First-principles data

scalar-relativistic LDA gives a neutral Br atom interacting with a neutral Kr atom in vacuum (energy: CM frame, scattering: classical, potential: repulsive part, state: lowest found) (remark: not checked against measurements) a cross section for momentum transfer at an energy of 100 eV of 4.68 Å², a cross section for momentum transfer at an energy of 300 eV of 2.81 Å², a cross section for momentum transfer at an energy of 1000 eV of 1.47 Å² and a cross section for momentum transfer at an energy of 3000 eV of 0.773 Å².
scalar-relativistic CCSD(T) predicts that a neutral Rb atom interacting with a neutral Pb atom in vacuum (energy: CM frame, scattering: classical, potential: repulsive part, state: lowest found) (remark: not checked against measurements) has a cross section for momentum transfer at an energy of 100 eV of 5.78 Å², a cross section for momentum transfer at an energy of 300 eV of 3.59 Å², a cross section for momentum transfer at an energy of 1000 eV of 2.03 Å² and a cross section for momentum transfer at an energy of 3000 eV of 1.10 Å².